Mg-doped polar orthorhombic Hf<sub>0.5</sub>Zr<sub>0.5</sub>O<sub>2</sub> (Pca2₁) with Mg on 3.12% of cation sites and charge-compensating vacancies on 1.56% of O sites (Zr<sub>16</sub>Hf<sub>15</sub>MgO<sub>63</sub> SQS (one configuration), (111) film, in-plane strain +2% biaxial, single domain, long axis labelled 1, polarization axis labelled 3 with its sense taken from the fluorite parent) was studied in r²SCAN+rVV10 (remark: not checked against measurements), where its effective piezoelectric coefficient d<sub>33</sub>,f of a clamped film along the film normal equals 0.47 pm/V.
the dissociation of adsorbed SiBr<sub>3</sub>CH<sub>3</sub> into adsorbed SiBr<sub>2</sub>CH<sub>3</sub> and Br on W(110) was studied in rev-vdW-DF2, where its breaking Si-Br bond distance at the TS equals 2.48 Å, its modulus of the imaginary harmonic frequency of the transition structure on a rigid slab equals 113 cm-1, its net Bader charge on the adsorbate in the activated complex equals -0.37 e and its ZPVE correction to the forward barrier height equals -0.03 eV.
the gas-phase dissociation InMe3(PH3) → InMe2(PH3) + CH3 was studied in CCSD(T)//ωB97X-D3(BJ) (remark: not checked against measurements), where its BDE(0 K) equals 2.79 eV.
Within r²SCAN-D4//ωB97X-D3(BJ), the loss of I⁻ from RuI<sub>2</sub>(CO)<sub>4</sub> on gas-phase electron attachment to leave neutral RuI(CO)<sub>4</sub> (remark: not checked against measurements) is found to have a thermochemical threshold at 0 K of -0.94 eV.
Within r²SCAN, Al-doped wurtzite Ga<sub>0.75</sub>Sc<sub>0.25</sub>N with Al on 16.7% of cation sites (σ = 0, single SQS configuration, Ga<sub>28</sub>Sc<sub>12</sub>Al<sub>8</sub>N<sub>48</sub>) is found to have an a-axis lattice constant of 3.262 Å and a c-axis length of 5.164 Å.
An inhibitor layer of ethanol (bound by EtOH → C2H5O* + ½ H2) on clean Mo(110) (1.54 nm² periodic slab model) was studied in rev-vdW-DF2//r²SCAN+rVV10 (remark: r2SCAN+rVV10 missed its lab check on layers' densities and losses), where its saturation uptake per unit area, until sites run out or further molecules gain over 1.3 eV less than the first equals 5.9 molecules per nm².
Within ωB97M-V//ωB97X-D3(BJ), the gas-phase dissociation Li(dmae)⁺ → Li + dmae⁺ (rearranged) (dmae: 2-dimethylaminoethoxo) (remark: not checked against measurements) is found to have a ΔE<sub>diss</sub>(0 K) of 1.83 eV.
the balanced reaction 2 Ru(CO)<sub>5</sub> + 9 SiH<sub>2</sub>Cl<sub>2</sub> → Ru<sub>2</sub>Si<sub>3</sub> + 6 SiHCl<sub>3</sub> + 10 CO + 6 H<sub>2</sub> (solid Ru<sub>2</sub>Si<sub>3</sub>, all other species gaseous) was studied in RPBE//rev-vdW-DF2 (remark: this method missed its lab check, putting depositions too far uphill), where its ΔE<sub>elec</sub> of reaction equals 3.34 eV, its reaction free energy at 200 °C with each gas at 1 bar equals -3.71 eV, its reaction free energy at 300 °C with each gas at 1 bar equals -5.03 eV and its reaction free energy at 400 °C with each gas at 1 bar equals -6.34 eV.